Computed values

Task: estimate the HSE result for the (N(O)–N(O)) defect complex in alpha-Al₂O₃ (charge +1, spin 1/2, about C1 symmetry, nucleus: Al with 5 O at 1.84 to 1.99 Å and 1 N at 1.93 Å, 1.93 Å from the atom with the most spin) (remark: the isotropic part lacks core polarization).
Answer: isotropic ²⁷Al HFCC -13.4 MHz and axial hyperfine coupling constant b of ²⁷Al with A∥ = a + 2b 1.47 MHz